Relaxed structures from a DFT study of the reaction H2* → 2 H* on Si-terminated C54-TiSi2(111) precovered with 17.6 H per nm²

They can include metastable forms and reference structures, such as a clean host or a free molecule. Learned potentials proposed many of the starting structures, and made any amorphous part.

A slab (H24Si48Ti24), relaxed in rev-vdW-DF2 with the first 30 atoms held:
96
Lattice="11.8869 0 0 -3.2621 11.4608 0 0 0 22.5" pbc="T T F"
Si 0.07 2.651 6
Si 6.014 2.651 6
Si 2.945 6.471 6
Si 8.889 6.471 6
Si -0.123 10.292 6
Si 5.82 10.292 6
Si 3.042 1.896 6.934
Si 8.986 1.896 6.934
Si -0.026 5.716 6.934
Si 5.917 5.716 6.934
Si 2.849 9.536 6.934
Si 8.792 9.536 6.934
Ti 5.072 0.384 7.256
Ti 11.016 0.384 7.256
Ti 2.004 4.204 7.256
Ti 7.947 4.204 7.256
Ti -1.065 8.024 7.256
Ti 4.879 8.024 7.256
Ti -0.968 3.448 8.19
Ti 4.975 3.448 8.19
Ti 1.907 7.269 8.19
Ti 7.85 7.269 8.19
Ti -1.162 11.089 8.19
Ti 4.782 11.089 8.19
Si 1.062 1.936 8.512
Si 7.005 1.936 8.512
Si 3.937 5.757 8.512
Si 9.88 5.757 8.512
Si 0.868 9.577 8.512
Si 6.812 9.577 8.512
Si 4.027 1.202 9.438
Si 9.948 1.196 9.419
Si 0.95 5.036 9.398
Si 6.858 5.004 9.435
Si -2.081 8.84 9.429
Si 3.813 8.825 9.407
Si 2.912 3.455 9.686
Si 8.83 3.46 9.72
Si -0.124 7.246 9.726
Si 5.792 7.298 9.726
Si 2.683 11.067 9.679
Si 8.691 11.082 9.7
Si -0.055 2.618 10.586
Si 2.881 6.544 10.66
Si 8.871 6.509 10.669
Si 5.791 10.341 10.659
Si 5.844 2.683 10.785
Si -0.291 10.288 10.76
Ti 7.865 1.098 10.91
Ti 1.778 8.795 10.921
Ti 2.014 1.173 11.005
Ti 4.832 4.997 11.048
Ti 7.805 8.814 11.021
Ti -0.993 4.958 11.051
Ti 1.734 4.177 11.838
Ti 4.923 0.334 11.945
Ti 10.912 0.441 11.857
Ti -1.121 8.002 11.947
Si 3.691 10.289 11.921
Si 9.679 2.571 12.002
Si 6.768 6.496 12
Ti 4.87 8.039 12.018
Ti 7.892 4.206 12.056
Si 0.987 6.562 12.204
Si 3.82 2.801 12.294
H 9.101 8.733 12.417
Si -2.251 10.459 12.36
H 3.214 1.031 12.457
H -0.039 4.096 12.488
H 4.981 5.013 12.887
Si 7.031 1.718 13.211
Si 1.036 2.05 13.236
Si 3.496 5.67 13.214
Si 1.016 9.334 13.245
Si 6.858 9.683 13.21
H 9.016 3.305 13.297
Si 9.995 5.719 13.275
H 5.972 7.112 13.285
H 11.342 1.71 13.355
H 3.708 7.246 13.398
H 5.263 9.336 13.424
H 6.594 11.235 13.395
H 6.778 3.277 13.492
H 8.38 5.469 13.479
H -2.021 7.272 13.541
H 0.852 10.898 13.536
H 5.596 1.159 13.588
H -0.455 8.874 13.583
H 4.044 2.772 13.783
H -2.042 10.391 13.849
H 7.738 1.324 14.474
H 1.533 1.462 14.535
H 1.686 8.916 14.518
H -1.393 5.261 14.612
H 7.377 9.272 14.558
H 3.675 5.309 14.666
